Simulation summary

Compound; Space group; Case; Functional; Remark; Result
CH3CHC(O)CHCHCHC* + O* → CH2CHC(O)CHCHCHC* + OH* step on the (111) surface of Rh; -; -; optB88-vdW//rev-vdW-DF2; not checked against measurements; reaction energy (each species adsorbed separately) 0.21 eV
GeSi3; P-4m2; point defect Nb_Ge, atomically ordered alloy; DD-RSH-CAM; this method missed its lab check; "highest stable charge 1 e; lowest stable charge -1 e"
the aqueous reaction HCl + Y(OH)2(OYF(OH)(H2O))(H2O) → YFCl(OH)(H2O) + Y(OH)3(H2O); -; undissociated molecules at 1 mol/L in pure water, no explicit solvent; r2SCAN-D4/SMD//B3LYP-D4; checked against only a few measurements; Gibbs energy of reaction at 25 °C -33.6 kJ/mol
a-Si3N4 with 4.3 NH2/nm² and 4.3 NH/nm²; -; "reaction [C2F3O2]* + Mo(CO)6 → [C2F3O2]Mo(CO)5* + CO at a full inhibitor layer of CF3COOH (bound by CF3COOH + NH2* → C2O2F3* + NH3; 3.4 per nm²), lateral cell area 1.16 nm², under 10 Pa of gas"; transition-state theory on optB88-vdW//r2SCAN+rVV10; "not checked against measurements; its edge-sharing tetrahedra may be unusually reactive; one patch of a glass that a learned potential made; the slab has a lower form; with estimated vibrations"; "log10 of the net rate per site in s⁻¹, ignoring competing reactions (150 °C) -8.1; log10 of the net rate per site in s⁻¹, ignoring competing reactions (250 °C) -6.6; log10 of the net rate per site in s⁻¹, ignoring competing reactions (350 °C) -5.5"